r²SCAN+rVV10 run on ClIPdSe (space group P-1) finished: ΔHf = -0.39 eV atom⁻¹